DFT results

According to optB88-vdW, the Nb_{Si} defect in 1T-silicon ditelluride (on 1 of 18 sublattice sites) (remark: doubtful) has an electronic density of states near the Fermi level (within about 0.4 eV) of 0.472 states/eV per atom.